PBE gives BaSrTi2O6 (I4mm) (applied [001]–[100] shear of +4.5%) a shear stress τ of 3.751 GPa.